In<sub>2</sub>S<sub>3</sub> (R-3c), Hg<sub>In</sub> defect, 1/12 substitution
functional: DFT-PBEsol
lattice constant a: 6.568 Å
lattice constant c: 17.64 Å
mean distance from the doped site to its 6 nearest neighbours: 2.684 Å
change in volume per atom: 0.303 %

PbZnSSe (P3m1), Sb<sub>Pb</sub> defect (4-fold site), 1/8 substitution
functional: PBE+D3(BJ)
remark: doubtful: the moment doesn't fit the electron count, so bands are partly filled on this k-mesh
net spin moment of the cell: 0.556 μB
largest spin moment on one atom: 0.044 μB

C<sub>2</sub>As<sub>2</sub>Te (P-3m1), Se<sub>Te</sub> defect, 1/7 substitution
functional: r²SCAN+D3(BJ)
remark: doubtful
substitution energy: -0.26 eV

TiNiSi2 (Pmmn), (001) surface, 14.5 Å film
functional: PW91
work function: 3.60 eV

tetragonal AgInSe<sub>2</sub>, Cd<sub>In</sub> defect, 1/8 substitution
functional: DFT-PBE
lattice constant a: 6.167 Å
lattice constant c: 12.03 Å
mean distance from the doped site to its 4 nearest neighbours: 2.665 Å
change in volume per atom: -0.563 %

1T-TiS<sub>2</sub> (P-3m1), neutral Ti<sub>i</sub> defect, (0001) biaxial strain ε = +1.5%, 27-atom cell, S-rich limit
functional: PBE+D3(BJ)
formation energy: 1.12 eV

OsRhAl<sub>2</sub>(110) (Fm-3m), d<sub>slab</sub> = 16.9 Å
functional: r²SCAN+SOC
remark: doubtful
density of states within about 0.2 eV of the Fermi level: 0.400 states/eV per atom

hawleyite (CdS)
functional: DFT-PBEsol
bulk modulus: 62 GPa
measured: CdS (P63mc): bulk modulus 61.5 GPa

GeSi3C3Sn (P3m1), Ga substituting for Ge, 1 in 4
functional: DFT-PBEsol
substitution energy: -0.37 eV

Ta<sub>2</sub>VS<sub>6</sub>, two-dimensional crystal
functional: DFT (r2SCAN)
remark: doubtful: it includes the strain energy of another functional's geometry
energy of mixing from TaS2 and VS2 as such sheets: -14.14 meV/atom

PdSi (P2<sub>1</sub>3)
functional: WC
density of states within about 0.2 eV of the Fermi level: 0.303 states/eV per atom

LaSn<sub>2</sub>Pb (P4/mmm)
functional: DFT (r2SCAN)
remark: doubtful: it includes the strain energy of another functional's geometry
formation energy: -0.56 eV/atom

ordered Cd0.25Zn0.75Se0.25S0.25Te0.5 (Cm)
functional: PBE+D3
hole mass (harmonic mean over directions): 0.211 m_e

TaW<sub>2</sub>Si<sub>6</sub> (Fmmm)
functional: DFT-PBE
lattice constant a: 4.596 Å
lattice constant b: 7.967 Å
lattice constant c: 13.78 Å

VGe<sub>3</sub> (Pm-3n), Si<sub>Ge</sub> defect, with 16.7% silicon
functional: DFT-PBE
density of states within about 0.4 eV of the Fermi level: 0.623 states/eV per atom
spin polarisation near the Fermi level: -16.35 %
net spin moment of the cell: 3.312 μB
largest spin moment on one atom: 1.473 μB

LiTi<sub>3</sub>Se<sub>6</sub> (P-3m1), neutral V<sub>Ti</sub> defect (site 1 of 2), 30-atom supercell
functional: rev-vdW-DF2
density of states within about 0.4 eV of the Fermi level: 0.446 states/eV per atom